Simulation summary

With RPBE, we obtain for WC (tungsten carbide) (P-6m2, #187) (WC-type, uniaxial compression along [10-10], other stress components relaxed) a σ_true (compression positive) at compressive strain ε = 12% of 84.0 GPa, a σ_true (compression positive) at compressive strain ε = 14% of 95.7 GPa, a σ_true (compression positive) at compressive strain ε = 14.8% of 98.3 GPa and a σ_true (compression positive) at compressive strain ε = 15.6% of 100.2 GPa. Calculations on ZnO (zinc oxide) (P6₃mc, #186) (WZ, [2-1-10] compression, other σ_ij = 0) with r2SCAN meta-GGA (remark: past the first instability in r2SCAN) yield a σ_true (compression positive) at compressive strain ε = 26% of 72.4 GPa, a σ_true (compression positive) at compressive strain ε = 28% of 88.1 GPa and a σ_true (compression positive) at compressive strain ε = 30% of 106.5 GPa.